Calculated properties

Compound  Case  Method  Remark  Result
α-AlF$_3$(01$\bar{1}$2) with a single AlF$_3$ ad-unit  ligand transfer F* + BCl3 → Cl* + BFCl2, which hands Cl to the added Al atom (originally bonded to 5 F; already with 2 Cl in place of as many F), A = 1.92 nm² per surface cell  r²SCAN+rVV10  not checked against measurements; other bonds change too; the product has a lower form  reaction energy (from the separated reactants to the separated products) 0.33 eV; desorption energy of the gaseous product 0.30 eV
reaction AlH2(Cp)* → AlH(Cp)* + H* on Al-terminated RuAl(100)  -  optB88-vdW//rev-vdW-DF2  this method puts whole depositions too far uphill  reaction energy (each species adsorbed separately) 0.75 eV
the reaction Rh(hfac)* → Rh* + hfac* on Rh(211)  hfac: hexafluoroacetylacetonate  optB88-vdW//rev-vdW-DF2  this method puts whole depositions too far uphill  reaction energy (each species adsorbed separately) 0.06 eV
amorphous SiO2 with 4.1 OH per nm²  reaction C4H10O3P* + H* → C4H10 + HO3P* at a full inhibitor layer of butylphosphonic acid (bound by BuPO3H2 + OH* → PC4H10O3* + H2O; 3.4 per nm²), 1.45 nm² cell  ωB97M-V//r²SCAN+rVV10  r2SCAN+rVV10 missed its lab check on layers' densities and losses; one patch of a glass that a learned potential made; other bonds change too; the slab has a lower form  reaction energy (to the adsorbed products) 2.51 eV; reaction energy (to the separated products) 3.07 eV; desorption energy of the gaseous product 0.57 eV
c-[C(CHC)CHCHCHCH]* + O* → c-[C(CHC)CCHCHCH]* + OH* on Ru(0001)  -  rev-vdW-DF2  not checked against measurements  reaction energy (each species adsorbed separately) 1.30 eV
F-terminated Si(111) with one F per top-layer Si atom  etch step (*Si)SiF3 + *Si-F → *Si + *Si + SiF4(g) (SiF4 leaving, with a neighbour's F; once the site has reacted with 2 F2), A = 1.15 nm² per surface cell  RPBE//r²SCAN+rVV10  r2SCAN+rVV10 missed its lab check on desorption; an adsorbed atom starts beneath the surface  reaction energy (to the separated products) -1.37 eV; desorption energy of the gaseous product -0.23 eV
*CH$_3$CH(CH$_3$)OH → *CH$_3$CH(CH$_3$)O + *H on Al$_3$Ti(110) (Al-terminated)  -  rev-vdW-DF2  not checked against measurements  reaction energy (each species adsorbed separately) -0.88 eV
otherwise uncovered Si(001)-2×1 surface, one Sn atom buried just below the reacting site  reaction Cl* + H* → HCl(g) (recombinative desorption) at neighbouring atoms of two dimers in one row (Si-Cl and Si-H), lateral cell area of 2.36 nm²  r²SCAN+rVV10  not checked against measurements  reaction energy (to the separated products) 2.65 eV
clean W(110)  reaction [C2H6N]* + HfCpCl3 → Cl* + [C2H6N]Hf(C5H5)Cl2 (HfCpCl3 = trichloro(cyclopentadienyl)hafnium) at a full inhibitor layer of bis(dimethylamino)dimethylsilane (bound by SiMe2(NMe2)2 → SiC4H12N* + C2H6N*; 1.3 per nm²), slab cell with a surface area of 1.48 nm²  rev-vdW-DF2//r²SCAN+rVV10  not checked against measurements  reaction energy (from the separated reactants to the adsorbed products) -0.63 eV
reaction MoCp(CO)(NO)* → MoCp(CO)* + NO* on Mo(321)  -  RPBE//rev-vdW-DF2  this method puts whole depositions too far uphill  reaction energy (each species adsorbed separately) -0.56 eV
SiH$_2$CH$_3$* → CH$_3$* + SiH$_2$* on Si-terminated TaSi$_2$(10$\bar{1}$2)  -  r²SCAN+rVV10//rev-vdW-DF2  not checked against measurements  reaction energy (each species adsorbed separately) -0.08 eV
dissociation of adsorbed SiH$_2$I$_2$ into adsorbed SiH$_2$I and adsorbed I on the Si-terminated (021) surface of C49-TiSi$_2$ (indexed with a < c < b)  -  optB88-vdW//rev-vdW-DF2  not checked against measurements  reaction energy (each species adsorbed separately) -1.47 eV
clean Si(001)-(2×1) under −3.0% biaxial strain  reaction Ga (adatom) + Si (top layer) → Ga (top layer) + Si (adatom) (an adatom's exchange into the top layer), lateral cell area of 2.22 nm²  RPBE//r²SCAN+rVV10  not checked against measurements; a bare dimer is flat rather than buckled in some state  reaction energy 0.73 eV
Ge(100)-(2×1) with H-Ge-Ge-H surface dimers (one H per dimer atom)  reaction Ge-H* + SiMe3(NMe2) → Ge-NMe2* + SiHMe3 (SiMe3(NMe2) = (dimethylamino)trimethylsilane), slab cell with a surface area of 1.28 nm²  ωB97M-V//r²SCAN+rVV10  not checked against measurements  reaction energy (from the separated reactants to the adsorbed products) 0.13 eV; reaction energy (from the separated reactants to the separated products) 0.37 eV; desorption energy of the gaseous product 0.25 eV
SiH$_3$N(C(CH$_3$)(NCH$_3$))(CH$_3$)(a) fragmentation to SiH$_2$N(C(CH$_3$)(NCH$_3$))(CH$_3$)(a) + H(a) on (111)-oriented CoSi$_2$ with a terminating layer of Si  -  rev-vdW-DF2  not checked against measurements  reaction energy (each species adsorbed separately) -1.58 eV
Pt(111) with a terrace Br density of 3.7 per nm²  etch step *PtBr + *Br → PtBr2(g) (the Pt is an adatom, and takes Br from the terrace), A = 1.07 nm² per surface cell  r²SCAN+rVV10  not checked against measurements; its electronic state is in doubt; other bonds change too  reaction energy (to the adsorbed products, before desorption) -0.46 eV